First-principles data

We ran PET-OMat-S (machine-learned potential) on a two-dimensional structure of ZrSeTe (+1.6% uniaxial strain in its plane, at right angles to a shortest lattice vector) and found that its energy relative to the unstrained structure is 1.514 meV/atom and its σ$_{2D}$ (uniaxial, tensile positive) is 0.692 N/m.